DFT results

Crystal; Case; Functional; Surface energy [J/m²]
monoclinic zinc tungstate; (001) surface plane, 5.0-Å-thick slab; DFT (PBE); 0.44